At the r2SCAN+rVV10 level, CsTm5Te8 (space group C2/m) shows an electron effective mass of 0.43 electron masses. According to r2SCAN shifted to the HSE06 gap, ordered MgTe₀.₅Se₀.₅ (space group R-3m, #166) has a calculated onset above band gap of 1.15 eV, an onset of direct absorption at 10 per μm of 3.71 eV, a direct absorption at 589 nm of 0.094 per μm and an efficiency of an ideal solar cell 0.5 μm thick by direct absorption of 6.9 %.